According to transition-state theory on RPBE//r2SCAN+rVV10, the ligand transfer F* + HBr → Br* + HF, which hands Br to a top Al atom (originally bonded to 3 O and 3 F) on fluorinated α-Al2O3(0001), with 15.3 F per nm² (1.37 nm² cell) (remark: r2SCAN+rVV10 missed its lab check on barriers; a lower path may exist) has a log10 of the rate in s⁻¹ at which a free site reacts over the barrier with the gas at 1 Torr, 150 °C of -43.6, a log10 of the rate in s⁻¹ at which a free site reacts over the barrier with the gas at 1 Torr, 250 °C of -34.7 and a log10 of the rate in s⁻¹ at which a free site reacts over the barrier with the gas at 1 Torr, 350 °C of -28.6.

According to rev-vdW-DF2, the bimolecular surface reaction of N(CH3)2 and HCOOH adsorbates to HN(CH3)2 and HCOO adsorbates on the (111) face of molybdenum (remark: not checked against measurements) has a reaction energy with each species adsorbed separately of -0.45 eV.

At the r2SCAN+rVV10 level, a (110)-oriented TiO2/HfO2 superlattice in the rutile structure (period: 2 + 2 cation planes, stress: 0, space group: P-1, axes: ideal rutile, a ≤ b) (remark: this method missed its lab check; undoped rutile TiO2 comes out much too soft) shows a soft-mode frequency (E ∥ a) of 197 cm⁻¹, a soft-mode frequency ω_s in the b direction of 175 cm⁻¹, a c-axis soft-mode frequency of 79 cm⁻¹, a fraction of the a-axis ionic permittivity due to the soft mode of 0.43, a soft-mode fraction of the ionic dielectric constant along b of 0.14 and a soft-mode dielectric strength normalised to the sum over all polar phonons (E ∥ c) of 0.24.

At the LAK on r2SCAN geometries level, a Ga atom (bonded to 4 O at 1.80 to 1.94 Å) in amorphous InGaZnO4 cooled from the melt at 3 K/ps (quenched, defect-free, sample ID 2) (remark: such values missed their lab check; a learned potential made the glass) shows a ⁷¹Ga quadrupole coupling constant (C_Q) of 18.7 MHz.

According to r2SCAN, the (30-31) symmetric tilt grain boundary about the [1-210] axis in hcp Ru (remark: a lower structure may exist) has a minimum Ru-Ru distance of 2.36 Å.

According to r2SCAN+rVV10, an O atom (in a molecule with no bond to the surface; bonded to H and C; donating an H bond to O) of intact adsorbed acetic acid on α-cristobalite SiO2 (101) with silanol number α_OH = 4.9 nm⁻² (single silanols) (coverage 0.61 × 10¹⁴ cm⁻²) has a d(O–H) of 0.99 Å, a d(O–C) of 1.31 Å, a H···acceptor distance of the hydrogen bond donated to O of 1.69 Å and a vertical position with respect to the top non-H surface atom prior to adsorption of 2.0 Å.

At the r2SCAN level, Si3Ge (P-4m2) doped with indium to 3.8×10²⁰ cm⁻³ (1.04% of the silicon sites) (ordered alloy, periodic array of neutral dopants, site beside 2 Si and 2 Ge, at the undoped r2SCAN lattice, site symmetry mm2, no spin-orbit coupling) (remark: not checked against measurements; another form is close in energy, and other methods may prefer it) shows a VBM energy of the doped crystal relative to the pristine VBM, after alignment at the host cores of 0.125 eV, a Bloch character retained by the valence band edge of 83 %, a projection of the VBM state onto In of 5.8 %, a CBM energy of the doped crystal relative to the pristine CBM, after alignment at the host cores of 0.021 eV, an unfolded spectral weight of the conduction band minimum of 99 % and an In character at the bottom of the conduction band of 0.5 %.

According to HSE06 (relaxed in HSE06), fluorine substituting for oxygen in amorphous indium gallium zinc oxide (In:Ga:Zn = 1:1:2) (O site, original bond lengths Zn–O 1.98 Å, In–O 2.11 Å, Zn–O 2.13 Å, In–O 2.21 Å) (remark: a learned potential made the glass; not checked against measurements; one site in one model) has a transition level ε(+/-) measured down from the CBM of -1.01 eV.

At the RPBE-D3//r2SCAN+rVV10 level, SiMe2(NMe2)2 adsorbed on a free monolayer of h-BN (molecular adsorbate, areal density 0.74 nm⁻²) (remark: not checked against measurements) shows an adsorbate binding energy E_b (more negative = stronger binding) of -0.49 eV.

At the rev-vdW-DF2 with HSE06 band edges level, Bi on In's site in zinc-blende InAs [F-43m] (with the pure elements as reservoirs) (remark: a lower state may be missing; not checked against measurements) shows a formation energy (E_F = E_g/2) of 1.26 eV and a most stable charge state with the Fermi level at midgap of 1 e.

At the r2SCAN on HSE06 geometries level, a Hf vacancy defect (v_{Hf}) in monoclinic HfO2 [P21/c, monoclinic] (charge -3, spin 1/2, about C1 symmetry, nucleus: Hf with 7 O at 1.95 to 2.28 Å, 4.65 Å from the atom with the most spin) (remark: this charge is never the stable one) shows a local spin population from Voronoi analysis of 0.001 electrons.

At the r2SCAN with HSE06 band edges level, interstitial W in wurtzite AlN [P63mc] (remark: a lower state may be missing; a further charge may be stable) shows a lowest stable charge state of 0.00 e.

At the RPBE//rev-vdW-DF2 level, CCH2CH2CCCH2CHC(a) → CH2CCCH2CHC(a) + CH2C(a) on the iridium (211) surface (remark: not checked against measurements) shows a reaction energy with each species adsorbed separately of 0.16 eV.

At the scalar-relativistic r2SCAN level, an isolated neutral Ne–Ir atom pair (spin-polarized (unrestricted), lowest state found) shows a ⟨S^2⟩ at 1.2 Å separation of 0.76, a ⟨S^2⟩ at 1.3 Å separation of 0.76, a ⟨S^2⟩ at 1.4 Å separation of 0.77, a ⟨S^2⟩ at 1.5 Å separation of 0.77, a ⟨S^2⟩ at 1.6 Å separation of 0.78 and a ⟨S^2⟩ at 1.8 Å separation of 0.95.

According to r2SCAN+rVV10, Ni(CO)4 on an otherwise clean Cu(111) surface (molecular adsorbate, areal density 1.14 nm⁻²) has a length of the shortest adsorbate-to-surface Ni-Cu bond of 2.52 Å, a length of the shortest adsorbate-to-surface C-Cu bond of 1.95 Å, a largest Δr(Ni–C) upon adsorption of 0.157 Å and a largest Δr(C–O) upon adsorption of 0.023 Å.

According to HSE06 on r2SCAN geometries, an In atom (bonded to 5 O; 3.57 Å from the defect) at an O vacancy holding one H (charge +1; as H on metal; the missing O was bonded to 2 In, 1 Ga and 1 Zn; nearest metals Zn at 2.0 Å, In at 2.1 Å, Ga at 2.3 Å, In at 2.5 Å and Zn at 3.2 Å) in amorphous mixed oxide of indium, gallium and zinc in the atomic proportions 3:1:2 (remark: such values missed their lab check, which had only other elements; a learned potential made the glass) has a ¹¹⁵In NQCC (C_Q) of -248 MHz.

At the dielectric-dependent range-separated hybrid r2SCAN level, Re substituting for Mo adjacent to V_S in free-standing monolayer 2H-MoS2 (remark: such values missed their lab check) shows a transition level ε(+/0) measured from the VBM of 0.95 eV, a transition level ε(+/0) measured down from the CBM of 1.80 eV, a position of the +1/0 defect transition level relative to E_vac of -5.71 eV, a transition level ε(0/-) measured from the VBM of 2.09 eV, a transition level ε(0/-) measured down from the CBM of 0.66 eV and a position of the 0/-1 defect transition level relative to E_vac of -4.57 eV.

According to ωB97M-V//r2SCAN+rVV10, AlCl3 adsorbed on β-Si3N4(0001) with 6.0 NH2 and 6.0 NH per nm² (coverage 0.67 per nm², intact) (remark: not checked against measurements; counts from the monomer, though the vapour can be largely dimers) has an adsorbate binding energy E_b (more negative = stronger binding) of -2.38 eV.

At the RPBE//rev-vdW-DF2 level, the reaction Rh(Cp)* + O* → Rh(cyclo[CCHCHCHCH])* + OH* on Rh(111) shows a ΔE‡ from the separately adsorbed reactants of 1.87 eV.

According to DD-r2SCAN, a substitutional Ti impurity at the Ga site (Ti_{Ga}) in wurtzite GaN (total magnetic moment 0 μB for q = +1 and 1 μB for q = 0) (remark: such values missed their lab check) has a PL band width W(0 K) for hole capture by the 0 state of 0.52 eV.

At the HSE06 level, a substitutional K impurity at the In site (K_{In}) in bixbyite In2O3 [Ia-3, cubic] (In position of site symmetry S6, defect charge -2) shows an on-site force constant of K along the softest direction of 3.4 eV/Å², an intermediate principal on-site spring constant k_mid of potassium of 9.2 eV/Å² and a maximum principal value of the onsite force-constant tensor Φ_ii of the potassium atom of 9.2 eV/Å².

According to CCSD(T)//ωB97X-D3(BJ), electron-impact dissociative attachment of TiClBr2 gas forming TiClBr and Br⁻ (remark: not checked against measurements) has a thermochemical onset at 0 K of 0.59 eV.

According to r2SCAN+rVV10, the reaction 1/2 H2(g) → H(surface) on initially bare Pt(111), after adsorbing 15.0 H per nm² (0.80 nm² cell) (remark: this method missed its lab check; a rebuilt layer, which a real surface needn't reach; r2SCAN+rVV10's magnetism here may be an artefact) has a mean reaction energy between zero coverage and this coverage of -0.48 eV and an average ΔE of reaction over the coverage range from 11.2 per nm² to the present coverage of -0.40 eV.

At the HSE06 level, Cd on Si's site in diamond cubic Si [Fd-3m] (in its lowest form at each charge) (remark: the spin is unsure) shows a relaxation volume in charge state 0 of 10.6 Å^3, a formation energy sensitivity to equibiaxial tensile strain in the (001) plane for the defect with charge 0, ∂E_form/∂ε of -82 meV/%, a strain derivative of the defect formation energy for uniaxial stress along [110] (tensile strain positive), charge state 0, minimum over defect orientations of -66 meV/% and a strain derivative of the defect formation energy for uniaxial stress along [110] (tensile strain positive), charge state 0, maximum over defect orientations of -10 meV/%.

According to optB88-vdW//rev-vdW-DF2, SiHF* on the Si-terminated hexagonal MoSi2(10-11) surface (remark: the same calculation in rev-vdW-DF2 missed its lab check) has a formation energy relative to HF(g), SiH4(g) and H2(g) of -1.94 eV.

At the PBEsol level, wz-AlN:Zn,Hf with 25% Zn and 25% Hf as percentages of all cation sites (cell relaxed to zero stress, single Al24Zn12Hf12N48 SQS, all units switched together via the layered hexagonal phase) (remark: the same calculation in r2SCAN+rVV10 missed its lab check; real films switch at far lower fields) shows an intrinsic E_c from the steepest slope of the path (forward) of 11.4 MV/cm and an E_c,int from the path's maximum slope, backward direction of 12.5 MV/cm.